Si-I, Fe at a substitutional site, charge 0, spin 2, about Cs symmetry, nucleus: Si with 4 Si at 2.34 to 2.36 Å, 3.87 Å from the atom with the most spin, mean of 2 alike by r2SCAN on HSE06 geometries -> Voronoi spin population of the atom 0.026 electrons